Calculated properties

The (010) surface of Sn2Si2Ge3C (Cm) (7.8 Å film) was studied in PBEsol, where its density of electronic states g(E) within roughly 0.2 eV on either side of the Fermi level equals 0.336 states/eV per atom.
A (110)-oriented surface of orthorhombic FeNiPt₂ (Pmmm) (slab thickness = 6.5 Å) was studied in PBEsol, where its density of electronic states g(E) within roughly 0.2 eV on either side of the Fermi level equals 1.083 states/eV per atom, its spin polarization near the Fermi level equals -53.70 % and its maximum local spin moment equals 3.090 μB.
A (110)-oriented surface of cubic MoRuSi (F4̄3m) (slab thickness = 8.1 Å) was studied in PBEsol, where its density of electronic states g(E) within roughly 0.2 eV on either side of the Fermi level equals 0.724 states/eV per atom.
Within r²SCAN+rVV10, an ultrathin sheet of monoclinic HfSSnTe₃ (Pm) (1L nanosheet) (remark: doubtful) is found to have a density of electronic states g(E) within roughly 0.2 eV on either side of the Fermi level of 0.204 states/eV per atom.
A (100)-oriented surface of tetragonal AsNiRh (P4/nmm) (slab thickness = 3.6 Å) was studied in PBEsol, where its density of electronic states g(E) within roughly 0.2 eV on either side of the Fermi level equals 0.850 states/eV per atom.
A (010)-oriented surface of orthorhombic N₃Ti₂Zr (Immm) (slab thickness = 4.4 Å) was studied in PBE, where its density of electronic states g(E) within roughly 0.2 eV on either side of the Fermi level equals 0.544 states/eV per atom.
The (001) surface of FeB-type TiSi (Pnma) (4.9 Å film) was studied in PBE, where its density of electronic states g(E) within roughly 0.2 eV on either side of the Fermi level equals 1.167 states/eV per atom.
An ultrathin sheet of orthorhombic BrClOV (Imm2) (N = 2 layers) was studied in vdW-DF-C09, where its density of electronic states g(E) within roughly 0.2 eV on either side of the Fermi level equals 0.439 states/eV per atom, its spin polarization near the Fermi level equals 99.86 % and its maximum local spin moment equals 1.120 μB.
rhombohedral OsPt₄ (R3̄m) was studied in PBEsol, where its density of electronic states g(E) within roughly 0.2 eV on either side of the Fermi level equals 1.206 states/eV per atom.
A (112̄0)-oriented surface of hexagonal AgCd (P6̄m2) (slab thickness = 7.5 Å) was studied in PBEsol (remark: doubtful), where its density of electronic states g(E) within roughly 0.2 eV on either side of the Fermi level equals 0.430 states/eV per atom.
Within PBE, a (112̄0)-oriented surface of trigonal CGe₃ (P3m1) (slab thickness = 9.0 Å) is found to have a density of electronic states g(E) within roughly 0.2 eV on either side of the Fermi level of 0.176 states/eV per atom.
Within r2SCAN, a (112̄0)-oriented surface of hexagonal HfMoN₂ (P6̄m2) (slab thickness = 8.8 Å) is found to have a density of electronic states g(E) within roughly 0.2 eV on either side of the Fermi level of 0.446 states/eV per atom.
The (100) surface of Al2Cu (C2/m) (6.7 Å film) was studied in PBEsol+D3, where its density of electronic states g(E) within roughly 0.2 eV on either side of the Fermi level equals 0.506 states/eV per atom.
rock-salt NbC (Fm-3m) was studied in PBEsol, where its density of electronic states g(E) within roughly 0.2 eV on either side of the Fermi level equals 0.371 states/eV per atom and its avg. Fermi velocity vF equals 8.029 10⁵ m/s.
monoclinic cobalt monogermanide was studied in PBE (remark: doubtful: the average over energy may be far from the value at the Fermi level itself, and can even change the other way), where its density of electronic states g(E) within roughly 0.2 eV on either side of the Fermi level equals 0.554 states/eV per atom.
Within PBEsol, WMo (Cmme) is found to have a density of electronic states g(E) within roughly 0.2 eV on either side of the Fermi level of 0.549 states/eV per atom and an avg. Fermi velocity vF of 7.380 10⁵ m/s.